First-principles data

At the HSE06 hybrid DFT level, N$_{\mathrm{Se}}$ in zinc blende ZnSe (defect charge of -1) shows a direction-independent on-site spring constant k of nitrogen of 14.6 eV/Å².